First-principles data

* gas-phase dissociation Zr(CH2SiMe3)Cl3⁻ → Zr(CH2SiMe3)Cl2 + Cl⁻: ωB97M-V//ωB97X-D3(BJ) (remark: not checked against measurements) energy of dissociation at 0 K 2.85 eV
* RuOI$_2$⁻(g) → RuOI(g) + I⁻(g): ωB97M-V//ωB97X-D3(BJ) (remark: not checked against measurements; unsure, as CCSD(T) disagrees; a ground state's spin is unsure) energy of dissociation at 0 K 2.63 eV
* breakup of the free TaO(OH)$_2$⁻ ion into separated TaO(OH) and OH⁻ fragments: ωB97M-V//ωB97X-D3(BJ) (remark: not checked against measurements; spin-contaminated) energy of dissociation at 0 K 4.96 eV
* gas-phase dissociation Fe(C2Me2)(CO)3⁻ → Fe(C2Me2)(CO)2⁻ + CO, C2Me2: 2-butyne: ωB97M-V//ωB97X-D3(BJ) (remark: not checked against measurements; the double hybrid and the other functionals disagree; spin-contaminated) energy of dissociation at 0 K 1.13 eV
* the gas-phase dissociation MeC≡CMe⁺ → CH3CCCH2⁺ + H, parent molecule: 2-butyne: ωB97M-V//ωB97X-D3(BJ) (remark: not checked against measurements) energy of dissociation at 0 K 2.40 eV
* gas-phase dissociation YCl3(OMe2)⁺ → YCl2(OMe2)⁺ + Cl: ωB97M-V//ωB97X-D3(BJ) (remark: not checked against measurements) energy of dissociation at 0 K 1.24 eV
* AsH$_2$I⁻(g) → AsH$_2$⁻(g) + I(g): ωB97M-V//ωB97X-D3(BJ) (remark: not checked against measurements) energy of dissociation at 0 K 2.08 eV
* AlCl(OH)2⁺ → Al(OH)2⁺ + Cl (gas phase): ωB97M-V//ωB97X-D3(BJ) (remark: not checked against measurements; a structure keeps a stray imaginary mode) energy of dissociation at 0 K 1.23 eV
* gas-phase dissociation GaCl2(OMe)⁻ → GaCl2 + OCH3⁻: ωB97M-V//ωB97X-D3(BJ) (remark: not checked against measurements) energy of dissociation at 0 K 3.64 eV
* the gas-phase dissociation TeOF4⁺ → TeF4⁺ + O: ωB97M-V//ωB97X-D3(BJ) (remark: not checked against measurements; unsure, as CCSD(T) disagrees) energy of dissociation at 0 K 1.94 eV
* gas-phase dissociation tBuSH⁺ → tBu + SH⁺, parent molecule: tert-butanethiol: ωB97M-V//ωB97X-D3(BJ) (remark: not checked against measurements) energy of dissociation at 0 K 4.51 eV
* gas-phase dissociation Ga(OiPr)⁺ → Ga⁺ + OiPr: ωB97M-V//ωB97X-D3(BJ) (remark: not checked against measurements) energy of dissociation at 0 K 1.16 eV
* gas-phase dissociation Co(allyl)(CO)⁻ → Co(allyl)⁻ + CO: ωB97M-V//ωB97X-D3(BJ) (remark: not checked against measurements; a ground state's spin is unsure) energy of dissociation at 0 K 2.01 eV
* gas-phase dissociation Sb2⁻ → Sb⁻ + Sb, parent molecule: diantimony: ωB97M-V//ωB97X-D3(BJ) (remark: not checked against measurements) energy of dissociation at 0 K 2.86 eV
* gas-phase dissociation Se(vinyl)Cl⁺ → SeCl + C2H3⁺: ωB97M-V//ωB97X-D3(BJ) (remark: not checked against measurements) energy of dissociation at 0 K 2.91 eV
* GaOF⁻(g) → GaO(g) + F⁻(g): ωB97M-V//ωB97X-D3(BJ) (remark: not checked against measurements) energy of dissociation at 0 K 2.99 eV